[transition-state theory on PBE0-D3(BJ) on r2SCAN+rVV10 geometries] H-free amorphous silicon oxycarbide with 9 at.% C (Si42C10O64 model), one Ar atom (remark: not checked against measurements; the glass is a bond-switching model; may hold only below about 10^5 Pa; uncertain by an order of magnitude or more; a real film may be far more permeable; in some cells the top is approximate, as no saddle converged): log10 of the permeability in mol/(m s Pa) (dilute gas, 25 °C, median over 5 cells) = -29.7
[DFT-r2SCAN] polar Pca2₁ HfO2 with cation-site fractions of 6.25% Sc and 6.25% Nb, zero stress, single Hf28Sc2Nb2O64 SQS cell, homogeneous polarization switching with polar and spacer layers interchanged (remark: the same calculation in r2SCAN+rVV10 missed its lab check; another path to the same state is lower; real films switch at far lower fields): intrinsic coercive field from the path's steepest slope (forward) = 18.4 MV/cm, intrinsic coercive field from the path's steepest slope (backward) = 19.6 MV/cm
[r2SCAN-D4//ωB97X-D3(BJ)] the gas-phase dissociative ionization e⁻ + Hf(vinyl)Cl3 → Hf(vinyl)Cl2 + Cl⁺ + 2 e⁻ (remark: not checked against measurements): thermochemical threshold energy at 0 K = 18.27 eV
[ωB97M-V/SMD//B3LYP-D4] the second transition state in the aqueous oxidation of the Ge-Si bond of Ge(OH)3-SiH3 (a cluster model of SiGe) by HO2⁻, 3 further explicit waters, etchant at 1 mol/L, multistep oxidation; at this point: Ge-Si breaks: Ge-Si Wiberg bond order (bond to the leaving group) = 0.57, intrinsic atomic orbital charge on the central Ge = 1.06 e, intrinsic atomic orbital charge on the leaving Si = 0.72 e
[transition-state theory on optB88-vdW//r2SCAN+rVV10] a-Si3N4 with 4.3 NH2/nm² and 4.3 NH/nm², reaction N-H* + Ru(tmm)(CO)3 → N-Ru(CO)3(tmm·H)* (Ru(tmm)(CO)3 = tricarbonyl(trimethylenemethane)ruthenium) at a full inhibitor layer of dichlorodimethylsilane (bound by SiMe2Cl2 + H* → SiC2H6Cl* + HCl; 2.6 per nm²), less one molecule per cell,, supercell area 1.16 nm², p_gas = 10 Pa (remark: not checked against measurements; from a constrained structure, not a true saddle; its edge-sharing tetrahedra may be unusually reactive; one patch of a glass that a learned potential made; the slab has a lower form; the true top may be higher; with estimated vibrations): Arrhenius activation energy of the reaction from the adsorbed state (250 °C) = 1.13 eV, log10 of the rate constant of the reaction from the adsorbed state in s⁻¹ (250 °C) = 2.3, log10 of the reverse rate constant in s⁻¹ (250 °C) = 7.8, log10 of the forward rate per site in s⁻¹, ignoring the reverse reaction (250 °C) = -4.5
[r2SCAN on HSE06 geometries] 4H-carborundum, hydrogen interstitial defect, 4H polytype, charge 0, spin 1/2, about C3v symmetry, nucleus: Si with 4 C at 1.88 to 1.90 Å, 3.65 Å from the atom with the most spin, mean of 3 alike (remark: this charge is never the stable one): net spin on the atom (in its Voronoi cell) = 0.005 electrons
[HSE06 on r2SCAN geometries] amorphous phase of In-Ga-Zn-O with 1:3:2 cation stoichiometry, O atom (bonded to 4 Zn; 2.48 Å from the defect) at an O vacancy holding two H (charge +2; as one H on metal and a hydroxyl; the missing O was bonded to 1 In, 1 Ga and 2 Zn; nearest metals Ga at 1.7 Å, Zn at 2.1 Å, Zn at 2.3 Å, In at 2.8 Å and Ga at 3.5 Å) (remark: such values missed their lab check; a learned potential made the glass): quadrupole coupling C_Q of ¹⁷O = 3.18 MHz
[ωB97M-V//ωB97X-D3(BJ)] the gas-phase ion-pair formation e⁻ + WOF4(NHMe2) → WOF4⁻ + HNMe2⁺ + e⁻ (remark: not checked against measurements): thermochemical threshold energy at 0 K = 6.94 eV